First-principles data

When Be2GeSiP4 [I-4] is calculated with r2SCAN, the magnetic moment is 0.00 μB/atom.
We ran linear response in r2SCAN on Tc5Mo2Ge2 [I4/mmm] and found that its λ_ep is 0.99.
We ran r2SCAN on OsWTa2 [Fm-3m] and found that its mean atomic volume is 16.3 Å³ per atom.
We ran r2SCAN+rVV10 on CdMg3Sb8 [C222] (temperature: 300) and found that its lattice thermal conductivity along the most conductive direction at room temperature (BTE, r2SCAN) is 2.61 W m⁻¹ K⁻¹, its isotope-pure κ_ph at room temperature, averaged over directions (BTE, r2SCAN) is 2.13 W m⁻¹ K⁻¹, its τ_4ph⁻¹/τ_tot⁻¹ for heat-carrying modes (r2SCAN-BTE, T = 300 K) is 11.9 %, its MFP below which phonons contribute 50% of κ_lat at room temperature (r²SCAN, BTE) is 58.6 nm, its a-axis lattice thermal conductivity at room temperature (r2SCAN, phonon BTE) is 2.14 W m⁻¹ K⁻¹ and its r2SCAN lattice thermal conductivity κ_L in the b direction at room temperature from the phonon Boltzmann equation is 1.59 W m⁻¹ K⁻¹.
We ran r2SCAN on Nb2OF4 [Im-3m] and found that its K_0 is 111 GPa.
When Te4S [C2] is calculated with strained cells' levels (r2SCAN, without spin-orbit coupling), the deformation potential Ξ of the conduction band is 2.0 eV.
We ran r2SCAN+U on V3Nb3O8 [P21] and found that its magnetic moment is 0.00 μB/atom.
We ran r2SCANh on Ge2SeS [R3m] and found that its ΔE_f is -0.17 eV/atom.
We ran r2SCAN+U on HfVB2O6 [R-3] and found that its mean atomic volume is 10.1 Å³ per atom.
We ran r2SCAN on Hg2MgEr [Fm-3m] and found that its mean atomic volume is 22.1 Å³ per atom.
We ran PBEsol on In2AgLiTe4 [I-4] (temperature: 300) and found that its lattice thermal conductivity along the most conductive direction at room temperature from the Boltzmann transport equation with PBEsol is 2.27 W m⁻¹ K⁻¹, its average lattice thermal conductivity of the isotopically pure crystal at room temperature (BTE, PBEsol) is 2.24 W m⁻¹ K⁻¹, its τ_4ph⁻¹/τ_tot⁻¹ of heat-carrying modes (300 K, BTE, PBEsol) is 29.1 %, its mean free path at which the normalised cumulative κ_ph reaches 0.5 at room temperature in PBEsol BTE calculations is 97.6 nm, its κ_lat (a axis, 300 K, PBEsol BTE) is 2.27 W m⁻¹ K⁻¹ and its lattice thermal conductivity along the b axis at room temperature from the Boltzmann transport equation with PBEsol is 2.27 W m⁻¹ K⁻¹.
When BeNbZr2B5 [P3m1] is calculated with r2SCAN, the calculated density is 6.11 g cm⁻³, the E_hull (compound itself excluded from the hull) is 30 meV/atom, the cohesive energy per atom is 6.76 eV/atom and the total DOS at the Fermi energy is 0.11 per eV per atom.